With r²SCAN, we obtain for the (101) surface of Y3Pd2 (No. 127) a specific surface energy of 1.20 J/m2.
With HSE, we obtain for K15Ga7Al8O28(NH2)F3 (No. 1) a computed VBM–CBM gap of 5.05 eV.
With r2SCAN+rVV10, we obtain for AuAsS2 (R-3) a bulk modulus K of 25 GPa.
Calculations on CsUVO6 (No. 14) with r²SCAN yield a total magnetic moment per atom of 0.00 μB/atom.
With r2SCAN+rVV10, we obtain for Sr2IrAl (No. 160) a theoretical density of 5.02 g cm⁻³, a formation energy with respect to competing phases of 58 meV atom⁻¹, an E_coh per atom of 4.26 eV atom⁻¹ and a DOS(E_F) of 0.62 per eV per atom.
With HSE, we obtain for GeSiSb2As2 (No. 156) a computed VBM–CBM gap of 0.23 eV.
With r²SCAN, we obtain for Sc15HfO24 (No. 148) a theoretical density of 4.29 g cm⁻³, a formation energy with respect to competing phases of 22 meV atom⁻¹, an E_coh per atom of 7.18 eV atom⁻¹ and a DOS(E_F) of 0.21 per eV per atom.
Calculations on Zr3Pt (P42/nbc) (no spin) with r²SCAN yield an E_f of -0.63 eV atom⁻¹.
With r2SCAN+rVV10, we obtain for LiAg2P3S9 (No. 12) a bulk modulus K of 26 GPa.
With HSEsol, we obtain for Cs3AuI2 (No. 164) a computed minimum vertical gap between the valence and conduction bands of 3.70 eV, a theoretical density of 5.34 g cm⁻³ and a formation energy with respect to competing phases of 25 meV atom⁻¹.
Calculations on Zr2TeO6 (No. 14) with r²SCAN yield an E_f of -2.83 eV atom⁻¹.
With r2SCAN+U, we obtain for Ra2NiPtO6 (P-3m1) a computed VBM–CBM gap of 1.25 eV.
With r²SCAN, we obtain for Ni5CuZn2N (No. 123) a bulk modulus K of 196 GPa.
With r2SCAN+rVV10 with independent particles and HSE06's gap, where absorption reaches 1 per μm, we obtain for CuAlF6 (R-3) (gap: HSE06, wavelength: 589, thickness: 500) (remark: by direct transitions alone, 0.06 eV above the indirect gap) a photon energy at which the absorption coefficient reaches 1 μm⁻¹ of 3.93 eV.
With r²SCAN, we obtain for LiAlSn2F12 (No. 163) an atomic volume of 12.3 Å³ per atom.
With r²SCAN, we obtain for Nb3V7O20 (No. 8) an E_f of -2.76 eV atom⁻¹.